First-principles data

With BEEF-vdW, we obtain for Sc₂OsNi [P4/mmm, no. 123] a heat of formation of -0.52 eV/atom. Calculations on V3Zn [Pm-3m] (spins ferromagnetic) with DFT-PBEsol yield a heat of formation of 0.06 eV/atom. With DFT-PBEsol, we obtain for Ni₂SiS₄ [Fd3̄m, no. 227] a heat of formation of -0.41 eV/atom. With LAK, we obtain for NiZn₂Al [P6₃/mmc, no. 194] (remark: doubtful: it includes the strain energy of another functional's geometry) a heat of formation of -0.21 eV/atom. Calculations on MgPb2Sn2Te5 [R3m] with TM yield a heat of formation of -0.43 eV/atom. With r²SCAN+SOC, we obtain for TaNb₂MoC₄ [P1̄, no. 2] (chemically ordered, P1̄) (remark: doubtful: it includes the strain energy of another functional's geometry) a heat of formation of -0.52 eV/atom. Calculations on HfV₂SnS₈ [P2/m, no. 10] with r²SCAN+D3(BJ) yield a heat of formation of -1.09 eV/atom. With hybrid DFT (HSE06), we obtain for Ta2Nb3Te4 [Cm] (remark: doubtful: it includes the strain energy of another functional's geometry) a heat of formation of -0.40 eV/atom.